Calculated properties

NbZnGa (P4/nmm), (100) surface, 7.3 Å film
functional: r²SCAN+SOC
near-Fermi-level density of states (DOS, window half-width ≈ 0.2 eV): 0.559 states/eV per atom

YCu4 (I4/mmm)
functional: DFT (LDA)
near-Fermi-level density of states (DOS, window half-width ≈ 0.2 eV): 0.430 states/eV per atom

La5GaSe4 (I4/m), (100) surface, 9.6 Å film
functional: DFT-r2SCAN
near-Fermi-level density of states (DOS, window half-width ≈ 0.2 eV): 0.531 states/eV per atom

(100)-oriented Ca₈RhAg₂ surface (#12), thickness t = 8.7 Å
functional: SOGGA
near-Fermi-level density of states (DOS, window half-width ≈ 0.2 eV): 0.721 states/eV per atom

(101̄0)-oriented Mg₃Rh₂NiIn₃ surface (#189), thickness t = 13.1 Å
functional: r²SCAN+rVV10
remark: doubtful
near-Fermi-level density of states (DOS, window half-width ≈ 0.2 eV): 0.459 states/eV per atom

Nb₅IrRh₄ (#123)
functional: DFT (LDA)
near-Fermi-level density of states (DOS, window half-width ≈ 0.2 eV): 0.836 states/eV per atom

(001)-oriented Ba₄In₂O surface (#141), thickness t = 22.8 Å
functional: DFT-r2SCAN
near-Fermi-level density of states (DOS, window half-width ≈ 0.2 eV): 0.815 states/eV per atom

Sc₂BiS (#166)
functional: HISS
near-Fermi-level density of states (DOS, window half-width ≈ 0.2 eV): 0.391 states/eV per atom
mean magnitude of the group velocity on the Fermi surface: 5.627 10⁵ m/s